DFT results

With r2SCAN, we obtain for AlBS3 (Cc, no. 9) an energy of formation of -0.77 eV/atom.
With r2SCAN, we obtain for CrFe3Si4 (R3, no. 146) an energy of formation of -0.24 eV/atom.